{"formula": "potassium barium cadmium telluride K₂BaCd₂Te₄", "sg": "P1̄, no. 2", "case": "Hg dopant on a Cd site, 1 of 6 replaced", "xc": "r2SCAN+D4", "substitutional energy [eV]": 0.7}
{"formula": "intermetallic Y₂Co₂Zn", "sg": "Immm, no. 71", "case": "Pt dopant on a Co site, 1 of 12 replaced", "xc": "r2SCAN meta-GGA", "substitutional energy [eV]": -3.3}